Computed values

H-terminated Si(100)-(2×1) with one H per dimer atom, reaction Si-H* + Ta(OEt)5 → Si-Ta(OEt)4* + EtOH (ligand exchange on a hydrogen-ended surface), 1.18 nm² supercell | HSE06-D3(BJ)//r2SCAN+rVV10 with a ωB97M-V cluster correction (remark: not checked against measurements) | overall barrier (largest rise from any state to a later one, desorption included) 1.22 eV